DFT results

Task: estimate the HSE06 on r2SCAN+rVV10 geometries result for Sb-substituted m-phase Hf0.5Zr0.5O2 (P21/c) with a Sb cation fraction of 12.5% and a compensating O-vacancy fraction of 3.12% (σ = 0, single SQS configuration, Hf14Zr14Sb4O62) (remark: not checked against measurements).
Answer: calculated band-gap energy (counting any defect levels) 3.05 eV